First-principles data

Calculations on a substitutional aluminum impurity at the antimony site in valentinite (Sb2O3) with DD-RSH-CAM (remark: further charges may be stable) yield a (0/2−) transition level above the valence band of 3.23 eV and a (0/2−) transition level below the conduction band of 0.62 eV.
With r²SCAN, we obtain for a dilute Co impurity in N1 Ta1 (P-62m, hexagonal) (remark: it replaces Ta) an E_sol at the solubility limit of 1.63 eV, a solute-induced volume change of -2.8 Å³ per solute atom and a solute magnetic moment of 2.0 μB.
With r²SCAN, we obtain for the hydrogen interstitial next to a substitutional carbon impurity at the arsenic site in zinc-blende GaAs a pairing energy (energy released on pairing) for C_As′ + H_i^• → (C_As–H_i)^× of 1.37 eV.
With HSE, we obtain for a phosphorus vacancy defect in CdSiP2 chalcopyrite (remark: further charges may be stable) a (3+/+) transition level above the valence band of 0.31 eV, a (3+/+) transition level below the conduction band of 1.70 eV, a (+/0) donor level above the valence band of 0.86 eV, a (+/0) donor level below the conduction band of 1.15 eV, a (0/−) acceptor level above the valence band of 1.03 eV and a (0/−) acceptor level below the conduction band of 0.99 eV.
With r2SCAN+rVV10, we obtain for stannite Ag2CdGeSe4 (I-42m) an E_hull of 21 meV atom⁻¹, an E_coh of 3.15 eV per atom and a ρ_calc of 5.72 g/cm³.
With r²SCAN, we obtain for a neutral Cu vacancy in KTm2Cu3Se5 (Cmcm) (site 8f at 0 0.42 0.53, Cu-rich) an energy of formation with atoms fixed at their unrelaxed positions of 0.21 eV.
With PBE0, we obtain for a substitutional fluorine impurity at the oxygen site next to a substitutional aluminum impurity at the silicon site in zircon (ZrSiO4) a (+/0) donor level above the valence band of 0.58 eV and a (0/−) acceptor level above the valence band of 6.51 eV.
Calculations on a copper vacancy defect in wurtzite-stannite Cu2CdGeS4 (Pmn21, orthorhombic) (in the growth regime where the defect forms most readily) with r2SCAN with HSE06 band edges yield a midgap formation energy of 0.14 eV.